crystal; symmetry; system; functional; remark; ω_max(Γ) [cm-1]
PtMg2; C2/c; -; HISS; without LO-TO splitting; 375
SiGe7; P-4m2; -3% strain applied along the [110] axis; hybrid DFT (HSE06); without LO-TO splitting; 410